First-principles data

DFT-PBEsol run on Zr4CoGa (space group P4/mcc) finished: enthalpy of formation = -0.38 eV atom⁻¹
WC run on PtC2O4 (space group P21/c) (remark: doubtful: it includes the strain energy of another functional's geometry) finished: enthalpy of formation = -0.77 eV atom⁻¹
PET-OMat-S (machine-learned potential) run on Ni3SbI3 (space group Pm) finished: enthalpy of formation = -0.05 eV atom⁻¹
DFT (r2SCAN) run on Hf2Ag2ZnF14 (space group C2/m) finished: enthalpy of formation = -3.01 eV atom⁻¹
vdW-DF-cx run on anatase-type SnO2 (remark: doubtful: it includes the strain energy of another functional's geometry) finished: enthalpy of formation = -1.78 eV atom⁻¹; vs experiment: SnO2 (rutile, P42/mnm): formation enthalpy = -138.8 kcal/mol
MACE-MPA-0 (machine-learned potential) run on Zr2NiAsP (space group P63/mmc) finished: enthalpy of formation = -1.17 eV atom⁻¹
DFT (LDA) run on Ni2In-type CaH2 (space group P63/mmc), started as Cmcm finished: enthalpy of formation = -0.70 eV atom⁻¹; vs experiment: CaH2 (orthorhombic, Pnma): formation enthalpy = -181.5 kJ/mol
AM05 run on IrRhZnAl (space group P-43m) (remark: doubtful: it includes the strain energy of another functional's geometry) finished: enthalpy of formation = -0.68 eV atom⁻¹
r2SCAN+D3(BJ) run on C14H8Se2 (space group P21/c) finished: enthalpy of formation = 0.04 eV atom⁻¹
WC run on Pb2SnSiSb4 (space group I-4) (remark: doubtful: it includes the strain energy of another functional's geometry) finished: enthalpy of formation = 0.14 eV atom⁻¹
MACE-MPA-0+D3(BJ) (machine-learned potential) run on Li3NbS2Se2 (space group Cc), Cc ordering, 53% unlike pairs finished: enthalpy of formation = -1.05 eV atom⁻¹
PET-OMAD-S (machine-learned potential) run on SbGa3P2As2 (space group R3m) finished: enthalpy of formation = -0.13 eV atom⁻¹